DFT results

Ni(CH2CHCH2)2* + H* → Ni(CH2CHCH2)* + CH3CHCH2* on Ni(111) was studied in r2SCAN+rVV10//rev-vdW-DF2 (remark: this method puts whole depositions too far uphill), where its reaction energy (each species adsorbed separately) equals 0.20 eV.
CH3C* → CH3* + C* on Si-terminated PtSi(011) (b < a < c setting) was studied in optB88-vdW//rev-vdW-DF2 (remark: not checked against measurements; the surface itself rearranges), where its reaction energy (each species adsorbed separately) equals 0.43 eV.
Within optB88-vdW//r2SCAN+rVV10, the reaction [C6H5S]* + HfCl4 → Cl* + [C6H5S]HfCl3 at a full inhibitor layer of benzenethiol (bound by PhSH + NH2* → C6H5S* + NH3; 3.4 per nm²), less one molecule per cell, on amorphous Si3N4 film surface with NH2 and NH site densities of 4.3 and 4.3 nm⁻², respectively (1.16 nm² surface unit cell) (remark: not checked against measurements; its edge-sharing tetrahedra may be unusually reactive; one patch of a glass that a learned potential made; the slab has a lower form) is found to have a reaction energy (from the separated reactants to the adsorbed products) of -0.91 eV and a reaction energy (from the separated reactants to the separated products) of 0.73 eV.
Within rev-vdW-DF2//r2SCAN+rVV10, the reaction thiophene → C4H4S* (with its ring open) on bare Ru(0001) surface (1.01 nm² surface unit cell) (remark: not checked against measurements) is found to have a reaction energy (from the separated reactants to the adsorbed products) of -3.63 eV.
Within HSE06-D3(BJ)//r2SCAN+rVV10, the reaction SiH2Cl* → SiHCl* + H* (decomposition of an adsorbed fragment; the group's H moves to a surface Si atom that is bonded to its site, and its Si atom bonds to a surface Si atom that is bonded to its site) at neighbouring atoms of two dimers in one row (Si-SiH2Cl and Si-Cl) on clean Si(001)-(2×1) apart from the reaction site (surface cell area 2.36 nm²) (remark: not checked against measurements; a bare dimer is flat rather than buckled in some state) is found to have a reaction energy of -0.17 eV.
Within r2SCAN+rVV10//rev-vdW-DF2, C2H4(ads) → 2 CH2(ads) on Rh(211) (remark: not checked against measurements; the slab's lower magnetic state isn't used) is found to have a reaction energy (each species adsorbed separately) of 0.30 eV.
Within optB88-vdW//rev-vdW-DF2, the reaction AlCl* + H* → Al* + HCl* on Mo(321) (remark: this method puts whole depositions too far uphill) is found to have a reaction energy (each species adsorbed separately) of 2.33 eV.
The reaction [C5H7O2]* + MoCl5 → Cl* + [C5H7O2]MoCl4* at a full inhibitor layer of acetylacetone (enol) (bound by Hacac → C5H7O2* + ½ H2; 3.4 per nm²) on bare TiN(100) (1.78 nm² cell) was studied in r2SCAN+rVV10 (remark: not checked against measurements; other bonds change too), where its reaction energy (from the separated reactants to the adsorbed products) equals -1.49 eV.
Within optB88-vdW//rev-vdW-DF2, the bond-breaking step that turns adsorbed CH2CH into adsorbed C2H2 plus hydrogen adatom on Ni/Si-terminated NiSi(111) (remark: not checked against measurements) is found to have a reaction energy (each species adsorbed separately) of 0.24 eV.
the surface reaction NH2* + O* → NH* + OH* on the Si-terminated (112) surface of tetragonal WSi2 was studied in RPBE//rev-vdW-DF2 (remark: not checked against measurements; the surface itself rearranges), where its reaction energy (each species adsorbed separately) equals 0.09 eV.
Within HSE06-D3(BJ)//r2SCAN+rVV10, the reaction [C4H7O2]* + Ru(tmm)(CO)3 → [C4H7O2]Ru(tmm)(CO)2* + CO (Ru(tmm)(CO)3 = tricarbonyl(trimethylenemethane)ruthenium) at a full inhibitor layer of butanoic acid (bound by nPrCOOH + OH* → C4H7O2* + H2O; 3.4 per nm²) on amorphous SiO2 with 4.1 OH/nm² (1.45 nm² surface unit cell) (remark: not checked against measurements; one patch of a glass that a learned potential made; the slab has a lower form) is found to have a reaction energy (from the separated reactants to the adsorbed products) of 0.85 eV and a reaction energy (from the separated reactants to the separated products) of 1.06 eV.
HCHO* → HCO* + H* on Co(0001) was studied in rev-vdW-DF2 (remark: not checked against measurements), where its reaction energy (each species adsorbed separately) equals -0.28 eV.
Within RPBE//rev-vdW-DF2, CH3C(C)CH* → CH3CCH* + C* on Al/Sc-terminated Al3Sc(111) (remark: not checked against measurements; an adsorbed atom has sunk below the surface) is found to have a reaction energy (each species adsorbed separately) of 0.15 eV.
Ir(CH2CHCH2)(CO)* → Ir(CO)* + CH2CHCH2* on Ir(211) was studied in rev-vdW-DF2 (remark: this method puts whole depositions too far uphill), where its reaction energy (each species adsorbed separately) equals -0.40 eV.
the reaction Al(C2H5)(Cp)* → Al(Cp)* + C2H5* on Al-terminated Al3Ta(110) was studied in optB88-vdW//rev-vdW-DF2 (remark: this method puts whole depositions too far uphill), where its reaction energy (each species adsorbed separately) equals 0.10 eV.
AlHI* → AlI* + H* on Cu(111) was studied in optB88-vdW//rev-vdW-DF2 (remark: this method puts whole depositions too far uphill; an adsorbate has partly split), where its reaction energy (each species adsorbed separately) equals -0.01 eV.